Computed values

With vdW-DF, we obtain for Hf2TaS3Te3 in Cm an enthalpy of formation of -1.14 eV/atom.